- NaCuCr2Se4 (R3m, no. 160), element: Cu: r2SCAN+rVV10 mean binding energy of copper in the compound 0.51 eV/atom, Cu-induced volumetric strain with respect to the empty framework 8.0 %, energy of the fully Cu-extracted structure relative to competing phases 49 meV atom⁻¹, mean copper binding energy 0.51 eV, energy above hull after full Cu removal 49 meV atom⁻¹